Q: What does LDA give for SrTiO3 perovskite ((110) film at -2% biaxial strain, space group Imma, pseudocubic axes a ≤ b) (remark: the same calculation in r2SCAN+rVV10 missed its lab check; functionals disagree on whether it's polar; r2SCAN+rVV10 missed a lab check of how strain shifts anatase's soft mode; omits the quantum motion that keeps real SrTiO3 non-polar)?
A: The relative contribution of the soft mode to the lattice dielectric constant along a is 0.50 and the b-axis soft-mode contribution normalized to the b-axis ionic dielectric constant is 0.50.